## orthorhombic HfZrNi3 (Cmc21)
r2SCAN meta-GGA results
density: 9.871 g/cm³
mean distance to the nearest neighbour: 2.445 Å
lattice constant a: 4.937 Å
lattice constant b: 8.508 Å
lattice constant c: 7.142 Å
mean distance from Zr to its 15 nearest neighbours: 2.964 Å

## orthorhombic Zr3CrO (Cmcm)
r2SCAN meta-GGA results
density: 6.915 g/cm³
mean distance to the nearest neighbour: 2.372 Å
lattice constant a: 3.353 Å
lattice constant b: 11.29 Å
lattice constant c: 8.671 Å
mean distance from Cr to its 8 nearest neighbours: 2.742 Å